Compound, Symmetry, Case, Method, Remark, Result
L12 PtNi₃, -, "neutral Ni vacancy, 32-atom cell", r2SCAN meta-GGA, -, electronic density of states near the Fermi level (within about 0.4 eV) 1.149 states/eV per atom; spin polarization P close to the Fermi level -71.11 %; net spin magnetic moment per cell 22.36 μB; highest spin magnetic moment among all atomic sites 0.991 μB
Hf2SSe2Te, P3m1, -, PBE+D3(BJ), doubtful, electronic density of states near the Fermi level (within about 0.4 eV) 0.180 states/eV per atom
Sn₂ZnNa₆, C2/m, -, DFT (PBE), -, electronic density of states near the Fermi level (within about 0.4 eV) 0.174 states/eV per atom
Ni₅PtMn₂, P4/mmm, "neutral Pt vacancy, 32-atom cell", r²SCAN+rVV10, doubtful, electronic density of states near the Fermi level (within about 0.4 eV) 0.663 states/eV per atom; spin polarization P close to the Fermi level -31.82 %